DFT results

When α-Ta2C (P-3m1) (-0.8% biaxial strain in the (11-20) plane) is calculated with r²SCAN+SOC, the electronic DOS in a window of about ±0.2 eV centered on the Fermi energy is 0.203 states/eV per atom, the strain energy Es is 3.141 meV/atom and the mean in-plane normal stress in the tension-positive convention is -4.577 GPa.

When LaPtSi (I41md) (-1% biaxial strain parallel to (001)) is calculated with DFT (LDA), the electronic DOS in a window of about ±0.2 eV centered on the Fermi energy is 0.639 states/eV per atom, the strain energy Es is 2.201 meV/atom and the mean in-plane normal stress in the tension-positive convention is -1.584 GPa.